DFT results

We ran DD-RSH-CAM on the oxygen vacancy (V_O) in PtLa2BaO5 (No. 127) (site 2b at 0 0 0.5) (remark: further charges may be stable) and found that its (2+/0) transition level above the valence band is 2.37 eV and its (2+/0) transition level below the conduction band is 2.22 eV.
When a disordered solid solution of Mg2.25Sn0.75N2 (No. 206) is calculated with r²SCAN (remark: The cell didn't keep the structure that is given, since its atoms moved up to 1.9 Å from their sites and it was strained by 6%, so its values are those of a distorted form), the average Mg–N bond length is 2.25 Å and the average Sn–N bond length is 2.49 Å.
When SiC (4H, P63mc) is measured, the defect level above the valence band is 300 meV (for B, acceptor, shallowest site) and the defect level above the valence band is 300 meV (for B, acceptor, shallowest level). When a boron atom occupying a silicon lattice site (B_Si) in 4H-SiC (site 2b at 1/3 2/3 0.25) is calculated with r2SCAN with HSE06 band edges, the (0/−) acceptor level above the valence band is 0.15 eV and the (0/−) acceptor level below the conduction band is 2.99 eV.
When an aluminum atom occupying a tin lattice site (Al_Sn) in SnMg6O8 (No. 225) is calculated with r2SCAN with HSE06 band edges (remark: further charges may be stable; The perfect crystal gains by a distortion that a defect or a carrier set off in another calculation, so it is probably unstable at 0 K, and these numbers are for the undistorted form), the no. of unpaired electrons for defect charge 0 is 1 and the no. of unpaired electrons for defect charge -1 is 0.00.
When Si on P's site in Ag2Cd3P10 (R3m) (site 3a at 0 0 0.53) is calculated with r2SCAN with HSE06 band edges, the (0/−) acceptor level above the valence band is 0.58 eV and the (0/−) acceptor level below the conduction band is 0.95 eV.
We ran r2SCAN+rVV10 with HSE06 band edges on Au vacancy in AuAlTe2 (P42/m) (in the growth that favours it most) and found that its formation energy at the VBM for charge state +1 is -0.03 eV, its formation energy at the VBM for charge state 0 is 0.66 eV and its formation energy at the VBM for charge state -1 is 1.59 eV.
When the neutral iron vacancy (V_Fe) in Co3Fe (No. 123) (Fe-rich) is calculated with r²SCAN, the formation energy is 2.53 eV.
We ran HSE on a (001)-oriented surface of As2Se2S (No. 12) (As termination above Se, from the bulk band edges) and found that its IP is 5.00 eV.